Calculated properties

Task: estimate the r²SCAN molecular dynamics result for the recoil ejection of Mg from the surface of fluorinated MgO(111), with 13.1 bridging F per nm² (kick along the outward normal to the Mg atom, which has 3 Mg-O and 3 Mg-F bonds to the surface and lies 0.96 Å below the highest atom, 0.91 nm² cell at 0 K, one trajectory after a recoil of 16.58 eV).
Answer: height gained by the magnesium atom after 4.75 fs 0.54 Å, height gained by the magnesium atom after 9.74 fs 1.08 Å, height gained by the magnesium atom after 14.03 fs 1.53 Å, height gained by the magnesium atom after 19.34 fs 2.06 Å, height gained by the magnesium atom after 24.07 fs 2.51 Å and height gained by the magnesium atom after 30.46 fs 3.04 Å